Computed values

r2SCAN meta-GGA run on Y on a Hf site at the (-111) twin boundary of monoclinic HfO2, most stable site, charge -1, one solute atom per 1.32 nm² (remark: no finite-size charge correction; the two grains differ in potential) finished: nearest O neighbor distance of the Y solute = 2.23 Å, Y solute charge from Bader analysis = 2.25 e, Voronoi volume of the Y solute = 11.6 Å³